Computed values

When VW$_2$Si$_6$ (space group Fmmm) is calculated with r²SCAN, the density is 8.232 g/cm³, the mean distance to the nearest neighbour is 2.574 Å, the lattice constant a is 4.504 Å, the lattice constant b is 7.790 Å, the lattice constant c is 13.50 Å and the mean distance from the V site to its 10 nearest neighbours is 2.585 Å.

We ran GGA-PBEsol on PdSe2 (space group Pa-3) (+2.25% biaxial strain in the (001) plane, other dimensions held) and found that its mean distance to the nearest neighbour is 2.493 Å and its longest distance from Se to its first shell of neighbours is 2.632 Å.